Computed values

Crystal  Symmetry  System  Method  Remark  Result
Nb₃Ti₂Mo₂  R3̄m  -  HSE06 hybrid DFT  -  electronic density of states near the Fermi level (within about 0.2 eV) 0.811 states/eV per atom
Ti2BiSb3  Fmm2  +1% biaxial strain in the (001) plane  DFT (PBEsol)  -  electronic density of states near the Fermi level (within about 0.2 eV) 0.363 states/eV per atom; strain energy per atom 2.278 meV/atom; average in-plane normal stress (+ tensile, − compressive) 1.784 GPa
titanium monoantimonide  P2₁3  with the lattice vectors of ZrSb  TM  -  electronic density of states near the Fermi level (within about 0.2 eV) 0.662 states/eV per atom
RuPt₄NiSi₄  Amm2  -  WC  -  electronic density of states near the Fermi level (within about 0.2 eV) 0.481 states/eV per atom
LaCuO₃  Pm3̄m  -  DFT-LDA  -  electronic density of states near the Fermi level (within about 0.2 eV) 0.216 states/eV per atom
Ti₅WV₄  P4/mmm  P = 4 GPa  optB86b-vdW  -  electronic density of states near the Fermi level (within about 0.2 eV) 2.046 states/eV per atom
Mg₅PdIn  P4/mmm  -  r2SCAN meta-GGA  -  electronic density of states near the Fermi level (within about 0.2 eV) 0.328 states/eV per atom
Zr3ReAl3Si2  P-62m  -  r2SCAN meta-GGA  -  electronic density of states near the Fermi level (within about 0.2 eV) 0.508 states/eV per atom; G_VRH 87.79 GPa; VRH-averaged elastic modulus E 217.5 GPa; elastic stiffness constant C11 236.6 GPa; elastic stiffness constant C12 73.13 GPa; elastic stiffness constant C13 94.67 GPa
TaNbSe₅  Pm  -  r2SCAN meta-GGA  -  electronic density of states near the Fermi level (within about 0.2 eV) 0.581 states/eV per atom
MnCoPd2Ni2  P2/m  +1.5% uniaxial strain along [010], other dimensions held  HSE06 hybrid DFT  -  electronic density of states near the Fermi level (within about 0.2 eV) 0.222 states/eV per atom; spin polarisation in the vicinity of the Fermi level -13.31 %; largest atomic spin magnetic moment 4.147 Bohr magnetons
YReCo₄  F4̄3m  -  DFT (PBEsol)  doubtful: two programs disagree under PBEsol  electronic density of states near the Fermi level (within about 0.2 eV) 1.645 states/eV per atom; largest atomic spin magnetic moment 1.261 Bohr magnetons
YFeC2  P4/nmm  on the lattice of LuFeC2  r2SCAN meta-GGA  -  electronic density of states near the Fermi level (within about 0.2 eV) 0.426 states/eV per atom; spin polarisation in the vicinity of the Fermi level -23.78 %; largest atomic spin magnetic moment 1.985 Bohr magnetons
Pt₆GaSn  Fm3̄m  -  OFR2  -  electronic density of states near the Fermi level (within about 0.2 eV) 0.499 states/eV per atom
PtIn₄  Im3̄m  -  HSEsol  doubtful  electronic density of states near the Fermi level (within about 0.2 eV) 0.466 states/eV per atom; G_VRH 27.30 GPa; VRH-averaged elastic modulus E 72.99 GPa; Poisson's ratio from the Hill-averaged bulk and shear moduli 0.337; longitudinal sound velocity vl (polycrystalline) 3.525 km s⁻¹; transverse elastic wave velocity in the polycrystal 1.748 km s⁻¹
TiVGe  I4/mmm  applied [100]–[001] shear of +6.75%  r2SCAN meta-GGA  -  electronic density of states near the Fermi level (within about 0.2 eV) 0.540 states/eV per atom; strain energy per atom 18.84 meV/atom; shear stress 5.905 GPa
SrIr₃In₂  P6/mmm  -  HSE06 hybrid DFT  -  electronic density of states near the Fermi level (within about 0.2 eV) 0.470 states/eV per atom
Mn₂CoGe  P4/mmm  +3% equibiaxial strain in (001)  DFT (PBEsol)  -  electronic density of states near the Fermi level (within about 0.2 eV) 0.869 states/eV per atom; avg. Fermi velocity vF 2.137 10⁵ m/s; spin polarisation in the vicinity of the Fermi level -22.95 %; largest atomic spin magnetic moment 2.258 Bohr magnetons; orbital moment of the most magnetic element 0.021 Bohr magnetons; strain energy per atom 16.89 meV/atom
titanium monosulfide  P6̄m2  +0.8% equibiaxial strain in (112̄0)  r2SCAN meta-GGA  -  electronic density of states near the Fermi level (within about 0.2 eV) 0.160 states/eV per atom; avg. Fermi velocity vF 2.402 10⁵ m/s; strain energy per atom 1.668 meV/atom; average in-plane normal stress (+ tensile, − compressive) 2.548 GPa
PtCu₃Al₄  P4/mmm  -  DFT (PBEsol)  -  electronic density of states near the Fermi level (within about 0.2 eV) 0.241 states/eV per atom
Hg₄SrAs₂  R3̄m  -  HSE06 hybrid DFT  -  electronic density of states near the Fermi level (within about 0.2 eV) 0.255 states/eV per atom
MgIrRhAl  F4̄3m  +3% equibiaxial strain in (001)  optB88-vdW  -  electronic density of states near the Fermi level (within about 0.2 eV) 0.296 states/eV per atom; avg. Fermi velocity vF 8.472 10⁵ m/s; strain energy per atom 23.82 meV/atom; average in-plane normal stress (+ tensile, − compressive) 8.546 GPa
ZrAu₃  Pmmn  +3% equibiaxial strain in (010), other strain components zero  DFT-LDA  -  electronic density of states near the Fermi level (within about 0.2 eV) 0.556 states/eV per atom
Ba₂IrPtO₆  Fm3̄m  -  DFT-LDA  -  electronic density of states near the Fermi level (within about 0.2 eV) 1.137 states/eV per atom
plutonium  Fddd  +3.6% equibiaxial strain in (010), other strain components zero  r2SCAN meta-GGA  -  electronic density of states near the Fermi level (within about 0.2 eV) 2.224 states/eV per atom; avg. Fermi velocity vF 2.397 10⁵ m/s; strain energy per atom 77.18 meV/atom; average in-plane normal stress (+ tensile, − compressive) 17.91 GPa